Computed values

baddeleyite (ZrO2), manganese substitutional on zirconium, charge state +2, total spin 1/2, approximate point group C1 by HSE06 (remark: the ground state is unsure; may be spin-contaminated) => combined contribution of all manganese atoms to the net spin magnetisation 3.01 electrons, combined contribution of all oxygen atoms to the net spin magnetisation -2.10 electrons, combined contribution of all zirconium atoms to the net spin magnetisation 0.08 electrons
rutile SnO2 (space group P4_2/mnm, no. 136), vanadium substitutional on tin, M_tot = 0 μ_B at q = +1, M_tot = 1 μ_B at q = 0 by HSE06 (remark: such energies were too low in their lab check) => photon energy of vertical emission on electron capture at charge +1, if radiative 0.62 eV, vertical electron photoionization energy of the defect in charge state 0 2.61 eV, vertical emission energy for recombination of a valence band hole with the defect in charge state 0 0.25 eV, vertical optical transition energy for hole ionization at q = +1 2.25 eV
Pca2₁ ZrO2 with 18.8% Ho on cation sites, compensated by vacancies on 4.69% of O sites, 0 GPa, Zr26Ho6O61 quasirandom supercell, single configuration, single domain, 1-axis on the long axis, 3-axis on the polarization vector as defined from cubic fluorite by PBEsol (remark: not checked against measurements; the polar phase is strongly distorted; a more distorted form of the stress-free polar phase is lower) => e33 0.00 C/m², e31 1.05 C/m², e32 -0.11 C/m², e15 0.26 C/m², e24 0.87 C/m²
adsorbate-free Al(111), band of the symmetric C-H stretch of CH3 bonded to Al (one mode per cell) at the reacting site after the step SiMe3* → SiMe2* + Me* (earlier: SiMe3(NMe2) dissociates at its bond to NMe2), computational cell 1.1 nm² in area by rev-vdW-DF2 (remark: the product may have lower forms) => mean length of the bonds involved in the stretch 1.105 Å
reaction Ru(chd)(CO)3* → Ru(cyclo[CH2CHCHCHCHCH])(CO)3* + H* on Al/Ru-terminated RuAl(110), chd: 1,3-cyclohexadiene by optB88-vdW//rev-vdW-DF2 (remark: the same calculation in rev-vdW-DF2 missed its lab check; the barrier may be far too high, as the path may not begin at the reactant's lowest pose) => transition-state energy relative to the adsorbed reactant 1.74 eV, transition-state level on the energy profile, with the gas-phase reactant as zero -1.80 eV
otherwise clean AlN(10-10), reaction NH3(g) + C2H5* → NH2* + C2H6(g) (exchange with a surface group; the molecule's H atom bonds to the surface group's C atom, and the rest of the molecule stays on the surface) at a surface Al atom, next to one H-capped N atom, supercell area 1.23 nm² by r2SCAN+rVV10 (remark: not checked against measurements) => reactant adsorption energy (negative if bound) -2.06 eV, reaction energy from separated reactants to separated products -1.14 eV, ΔE (separated reactants → adsorbed products, before desorption) -1.60 eV, energy change on desorption of the product molecule (adsorbed → gas) 0.46 eV
wurtzite ZnO (space group P63mc), Cu on Zn's site next to Mg on Zn's site, charge 0, spin 1/2, about C1 symmetry, nucleus: O with 1 Cu at 1.89 Å and 3 Zn at 1.99 Å, 1.89 Å from the atom with the most spin by HSE06 => principal component of A(¹⁷O) with the smallest absolute value -22.4 MHz, oxygen-17 hyperfine interaction tensor eigenvalue with the middle absolute value -22.5 MHz, ¹⁷O principal hyperfine coupling constant (largest in magnitude) -73.3 MHz, A_iso^core(¹⁷O) 13.4 MHz
Zn2SiO4 with an amorphous structure, reaction Zn-O + H2 → Zn-H + H-O of one molecule with one Zn-O bond, single 3.4 Å bond chosen for low ETS, 3 O around the attacked Zn, 1 Si and 1 Zn around the leaving O, whose other bonds make 107° and 120° with this one by transition-state theory on r2SCAN+rVV10 (remark: not checked against measurements; a learned potential made the glass; other bonds change too; the search is unsure in glasses with a metal; reducing the cations instead may be far more favourable; the attacked bond doesn't fully break; no tunnelling or back reaction) => decadic logarithm of the rate coefficient in s⁻¹ for a molecule in the site neighbouring the bond at 400 °C 11.6, decadic logarithm of the rate coefficient in s⁻¹ for a molecule in the site neighbouring the bond at 900 °C 11.7
IrO2 (space group P4_2/mnm, no. 136), He bound to the Ir vacancy, nearest neighbors of He: 6 O by r2SCAN (remark: rough, from a coarse k-mesh) => relaxation volume 0.1 Å³
ZnSe, vacant selenium site, charge state +2 by r2SCAN (remark: such values missed their lab check, which had only other elements) => Zn 2p binding-energy shift from the defect-free crystal in the initial-state approximation (average of 4 atoms 3.1 Å from the defect center) 1.15 eV, Se 3d binding-energy shift from the defect-free crystal in the initial-state approximation (average of 12 atoms 4.0 Å from the defect center) 0.76 eV
a-In–Ga–Zn–O with cation ratio In:Ga:Zn = 3:1:1, O atom (neighbours Ga at 1.82 Å (which has 5 O), Ga at 1.85 Å (4 O), In at 2.47 Å (6 O); 2.35 Å from the defect) at an O vacancy with one H 2.8 Å away (charge -1; as H on metal; the missing O was bonded to 3 In; the metals nearest to the vacant site are In at 1.6 Å, In at 1.8 Å, In at 2.3 Å, In at 3.2 Å and Ga at 3.6 Å) by r2SCAN (remark: not checked against measurements; a learned potential made the glass; it may ionize in a larger cell; metals trap two of the electrons, and in HSE06 such forms are almost never as stable as charge +1; without the cell's charged background, about 0.2 eV higher per unit of positive charge; with the core hole its sign may differ) => O 1s binding energy shift in the initial-state approximation, relative to the O mean in the pristine film -0.29 eV, O 1s BE shift (initial state only, same atom, defective minus pristine) -0.65 eV
prereaction complex for the insertion WOF4(g) + SiF2(g) → WO(SiF3)F3(g), singlet spin state by r2SCAN-D4//ωB97X-D3(BJ) (remark: not checked against measurements) => H − H(separated reactants) at 298 K -39.5 kJ/mol